Simulation summary

Sc4Te3Se in Fm-3m
functional: MS-B86bl
remark: doubtful: it includes the strain energy of another functional's geometry
energy relative to the Cmmm order: 44.54 meV/atom